First-principles data

formula & space group & theory & remark & result \\
\hline
tetragonal SnO$_{2}$ (110)/tetragonal InGaSb$_{2}$ (100) [zincblende (110)] interface & - & r2SCAN+rVV10 with HSE06 band edges & - & valence band offset of SnO$_{2}$ with respect to InGaSb$_{2}$ -3.12 eV; conduction band offset of SnO$_{2}$ with respect to InGaSb$_{2}$ -0.381 eV \\
β-(Al$_{x}$Ga$_{1-x}$)$_{2}$O$_{3}$ (x = 0.375)/β-AlIn$_{x}$Ga$_{1-x}$O$_{3}$ (x = 0.25) heterostructure, coherently strained to (−201)-oriented β-Ga$_{2}$O$_{3}$ & - & a dielectric-dependent hybrid + spin-orbit coupling & this method failed a lab check: barrier for holes & valence band offset of β-Al$_{0.75}$Ga$_{1.25}$O$_{3}$ with respect to β-AlIn$_{0.25}$Ga$_{0.75}$O$_{3}$ -0.0589 eV \\
Pnma SrV2O6(100) on Fm-3m PbSe(111) & - & r2SCAN+rVV10 with HSE06 band edges & - & valence band offset of SrV$_{2}$O$_{6}$ with respect to PbSe -3.84 eV; conduction band offset of SrV$_{2}$O$_{6}$ with respect to PbSe 0.0551 eV \\
I4/mmm In(001) on I4/mmm Mn2Au(103), fit 3 & - & r2SCAN+rVV10 & - & separation work 2.11 J/m2; shortest interatomic distance across the interface 2.82 Å; work function of In minus that of Mn$_{2}$Au -0.429 eV \\
face-centered cubic Ag (111)/vacancy-ordered double perovskite Cs$_{2}$ZrCl$_{6}$ (111) & - & r2SCAN+rVV10 & this method failed a lab check: work of separation & separation work 0.339 J/m2 \\
TiSi$_{2}$ (010) [Cmcm]/orthorhombic TiSi (210) & - & r2SCAN+rVV10 & - & separation work 3.18 J/m2; shortest interatomic distance across the interface 2.41 Å; work function of TiSi$_{2}$ minus that of TiSi -0.212 eV \\
hexagonal MgB$_{2}$ (10-11)/tetragonal Na$_{2}$HgO$_{2}$ (110) & - & r2SCAN+rVV10 & this method failed a lab check: work of separation & separation work 3.30 J/m2 \\
α-Al (110)/orthorhombic Sb$_{2}$Se$_{3}$ (100), fit 2 & - & r2SCAN+rVV10 & this method failed a lab check: work of separation & separation work 0.805 J/m2 \\
fcc Au (100)/β′-TaRu (101), fit 4 & - & r2SCAN+rVV10 & - & separation work 3.55 J/m2; shortest interatomic distance across the interface 2.66 Å; work function of Au minus that of TaRu 0.474 eV \\
orthorhombic RuAs$_{2}$ (001)/hexagonal CuScO$_{2}$ (10-10) & - & r2SCAN+rVV10 & - & separation work 1.10 J/m2; shortest interatomic distance across the interface 1.99 Å; interface dipole potential step ΔV 0.572 eV \\
bcc Li (100)/cubic Mo$_{3}$Si (100), fit 3 & - & r2SCAN+rVV10 & - & separation work 2.32 J/m2; shortest interatomic distance across the interface 2.48 Å; work function of Li minus that of Mo$_{3}$Si -1.04 eV \\
InAs/Zn$_{0.5}$Cd$_{0.5}$Se$_{0.5625}$Te$_{0.4375}$ heterostructure, coherently strained to (110)-oriented GaSb & - & HSE06 + spin-orbit coupling & this method failed a lab check: barrier for electrons & conduction band offset of Zn$_{0.5}$Cd$_{0.5}$Se$_{0.5625}$Te$_{0.4375}$ with respect to InAs 0.699 eV \\
monolayer HfS2 on Mg(0001) & - & r2SCAN+rVV10 with HSE06 band edges & this method failed a lab check: a barrier's change between two contacts, against spectra & n-SBH 0.252 eV; p-SBH 1.80 eV \\
calcium tantalum boride CaTaB$_{4}$ & Pbam, No. 55 & r2SCAN & - & E$_{f}$ -0.42 eV atom⁻¹ \\
L10 MnPt (001) on top of cubic CuBr (100) & - & r2SCAN+rVV10 with HSE06 band edges & this method failed a lab check: a barrier's change between two metals on one substrate & n-SBH 1.33 eV; p-SBH 0.861 eV \\
Zn0.625Cd0.375Te/Zn0.75Cd0.25S0.1875Se0.125Te0.6875 on Zn0.75Cd0.25Te(001) & - & HSE06 + spin-orbit coupling & - & conduction band offset of Zn$_{0.75}$Cd$_{0.25}$S$_{0.1875}$Se$_{0.125}$Te$_{0.6875}$ with respect to Zn$_{0.625}$Cd$_{0.375}$Te -0.324 eV; valence band offset of Zn$_{0.625}$Cd$_{0.375}$Te with respect to Zn$_{0.75}$Cd$_{0.25}$S$_{0.1875}$Se$_{0.125}$Te$_{0.6875}$ 0.156 eV; calculated E$_{g}$(Zn$_{0.625}$Cd$_{0.375}$Te) 1.62 eV; calculated E$_{g}$(Zn$_{0.75}$Cd$_{0.25}$S$_{0.1875}$Se$_{0.125}$Te$_{0.6875}$) 1.45 eV \\